Simulation summary

At the DFT (PBEsol) level, a Nb_Ti center (next to 3 C and 3 N) in C1 Mo2 N3 Ti2 (P3m1) (1 of 8 replaced) shows an electronic density of states near the Fermi level (within about 0.4 eV) of 0.423 states/eV per atom, a spin polarization around the Fermi energy of -1.83 %, a total spin moment per cell of 1.304 μB and a largest single-site spin moment (m_max) of 0.168 μB. At the DFT (PBEsol) level, a (010) slab of Ba1 Hf1 Se3 (Cmcm) (d_slab = 10.7 Å) shows a γ_surf of 0.26 J m-2. At the EAM (force field) level, Co1 Ta5 (Cmmm) shows an incompressibility of 163 GPa. According to DFT (PBEsol), a Se_As center in cobalt sulfarsenide (CoAsS) (P213) (1 of 8 replaced) has a ΔE_sub of 0.46 eV. At the DFT (PBEsol) level, a (10-10) slab of Ir1 La3 Pd2 Sn3 (P-62m) (d_slab = 19.6 Å) shows a work function of 2.75 eV. According to HSE06 hybrid DFT, a neutral O interstitial in MgCdSTe (I212121) (32-atom cell, from the pure elements) has an energy of formation of -0.93 eV. At the PET-MAD-S 1.6 (machine-learned potential) level, a neutral Mg_Au center in Au2 Bi1 Mg1 (P4/mmm) (32-atom cell, μ_i = μ_i(pure element)) shows an energy of formation of 0.12 eV. At the HSE06 hybrid DFT level, Hf1 La2 O6 Sr1 (R3) shows a unit cell dimension a of 6.001 Å and a c of 15.30 Å. At the r2SCAN-L level, Ni substituting for P in Zn2PN3 (Cmc21) (25% Ni) shows a total spin moment per cell of 1 μB and a largest single-site spin moment (m_max) of 0.538 μB. According to PET-OMat-S (machine-learned potential), a neutral Zn vacancy (8-fold site) in SrMg6Zn4 (P-6m2) (33-atom cell, from the pure elements) has an energy of formation of 0.85 eV. At the HISS level, a (100) slab of ordered CdS0.6Te0.4 (Imm2) (d_slab = 4.3 Å) shows a theoretical bandgap energy of 3.31 eV. In the lab, CdS0.6Te0.4 (alloy) shows an optical gap of 1.54 eV (film, direct allowed transition, Tauc plot). At the r2SCAN+rVV10 level, a Mo_As center in As1 Cl1 Co2 O4 (P21/m) (1 of 4 replaced) shows a ΔE_sub of -1.75 eV.